Computed values

When a Ge vacancy with added H near the interface of pseudomorphic Si0.5Ge0.5 on Si(001) (3.5 Å into the Si0.5Ge0.5 from interface 1) is calculated with TASK (remark: one site in one model; shallow levels aren't counted), the energetically favoured charge state with EF at the top of the Si0.5Ge0.5 valence band is 0.00 e and the stable charge state at the CBM of Si0.5Ge0.5 is -2 e.
We ran HISS on a regular Si-Si bond with added F near the interface of SiO2 on Si0.5Ge0.5(001) strained to Si (1.6 Å into the Si0.5Ge0.5 from interface 1) (remark: one site in one model; shallow levels aren't counted; its depth differs with its charge) and found that its energetically favoured charge state with EF at the top of the Si0.5Ge0.5 valence band is 1 e and its stable charge state at the CBM of Si0.5Ge0.5 is -1 e.
When V_Ge near the interface of HfO2 over SiO2 on Si0.5Ge0.5(001) biaxially strained to Si (1.7 Å into the Si0.5Ge0.5 from interface 1, the upper (001) face of Si0.5Ge0.5 against SiO2, at a site bonded to 4 Si) is calculated with HISS (remark: one site in one model; shallow levels aren't counted; includes a wider rearrangement of the stack), the energetically favoured charge state with EF at the top of the Si0.5Ge0.5 valence band is 0.00 e and the stable charge state at the CBM of Si0.5Ge0.5 is -1 e.